First-principles data

r2SCAN+rVV10 predicts that a freestanding ZrO₂ membrane with (011) faces and 8 cation layers, derived from the monoclinic P21/c polymorph (2 H₂O(ads) per side per cell, cell area 38 Å²) (remark: not checked against measurements) has a relative energy (references: bulk monoclinic P21/c and free H₂O, 0 K) of 78.0 meV per cation.

r2SCAN+rVV10 gives an unsupported 6-cation-layer (100) slab cleaved from ferroelectric o-Hf₀.₅Zr₀.₅O₂ (Pca21) ([001] polar axis, Hf and Zr on alternating atomic planes, H₂O adsorbed on both surfaces at 4 per 26 Å² each) (remark: not checked against measurements) a relative energy (references: bulk monoclinic P21/c and free H₂O, 0 K) of -248.0 meV per cation and an energy of the parent bulk crystal relative to the bulk monoclinic (P21/c) phase of 38.7 meV per cation.

LDA on r2SCAN+rVV10 geometries predicts that a free-standing (100) film of 6 cation layers cut from monoclinic (P21/c) HfO2 (with 2 H2O taken up on each face per 27 Å² cell) (remark: not checked against measurements) has a relative energy (references: bulk monoclinic P21/c and free H₂O, 0 K) of -155.6 meV per cation.